crystal & symmetry & method & result \\
\hline
IrTaHf & #59 & DFT-r2SCAN & interband part of Im ε(ω) at a photon energy of 3 eV 15; interband part of Im ε(ω) at a photon energy of 5 eV 12 \\
La3Rh2Zn4 & C2/m & DFT-r2SCAN & interband part of Im ε(ω) at a photon energy of 0.5 eV 97; interband part of Im ε(ω) at a photon energy of 0.75 eV 64; interband part of Im ε(ω) at a photon energy of 1 eV 35; interband part of Im ε(ω) at a photon energy of 1.25 eV 28; interband part of Im ε(ω) at a photon energy of 1.5 eV 22; interband part of Im ε(ω) at a photon energy of 2 eV 14 \\
ordered Hf$_{0.25}$Zr$_{0.75}$ & #25 & DFT-r2SCAN & interband part of Im ε(ω) at a photon energy of 3 eV 18; interband part of Im ε(ω) at a photon energy of 5 eV 8.4 \\
SnTa$_2$Zr & #63 & DFT-r2SCAN & interband part of Im ε(ω) at a photon energy of 0.5 eV 53; interband part of Im ε(ω) at a photon energy of 0.75 eV 40; interband part of Im ε(ω) at a photon energy of 1 eV 26; interband part of Im ε(ω) at a photon energy of 1.25 eV 23; interband part of Im ε(ω) at a photon energy of 1.5 eV 27; interband part of Im ε(ω) at a photon energy of 2 eV 21 \\
CaPd2Al2 & I4/mmm & DFT-r2SCAN & interband part of Im ε(ω) at a photon energy of 0.5 eV 84; interband part of Im ε(ω) at a photon energy of 0.75 eV 67; interband part of Im ε(ω) at a photon energy of 1 eV 43; interband part of Im ε(ω) at a photon energy of 1.25 eV 38; interband part of Im ε(ω) at a photon energy of 1.5 eV 19; interband part of Im ε(ω) at a photon energy of 2 eV 6.8 \\
Al$_2$Zn$_3$La$_3$ & #63 & DFT-r2SCAN & interband part of Im ε(ω) at a photon energy of 0.5 eV 65; interband part of Im ε(ω) at a photon energy of 0.75 eV 50; interband part of Im ε(ω) at a photon energy of 1 eV 40; interband part of Im ε(ω) at a photon energy of 1.25 eV 32; interband part of Im ε(ω) at a photon energy of 1.5 eV 28; interband part of Im ε(ω) at a photon energy of 2 eV 25 \\
PtRh$_3$Sr$_2$As$_4$ & #115 & DFT-r2SCAN & interband part of Im ε(ω) at a photon energy of 0.5 eV 56; interband part of Im ε(ω) at a photon energy of 0.75 eV 38; interband part of Im ε(ω) at a photon energy of 1 eV 26; interband part of Im ε(ω) at a photon energy of 1.25 eV 26; interband part of Im ε(ω) at a photon energy of 1.5 eV 18; interband part of Im ε(ω) at a photon energy of 2 eV 9.2 \\
AgCa$_2$Sb & #225 & r2SCAN+rVV10 & interband part of Im ε(ω) at a photon energy of 0.5 eV 76; interband part of Im ε(ω) at a photon energy of 0.75 eV 71; interband part of Im ε(ω) at a photon energy of 1 eV 31; interband part of Im ε(ω) at a photon energy of 1.25 eV 17; interband part of Im ε(ω) at a photon energy of 1.5 eV 12; interband part of Im ε(ω) at a photon energy of 2 eV 10 \\